Simulation summary

niobium (110) surface with adsorbed O from an O2 exposure of 300 × 10⁻⁶ Torr·s at 200 K | kinetic Monte Carlo on PET-MAD (a learned potential) | Θ(O): 0.91 ML
oxygen on Co(0001), after 3 L of O2 at 350 K | kinetic Monte Carlo on r2SCAN | Θ(O): 0.082 ML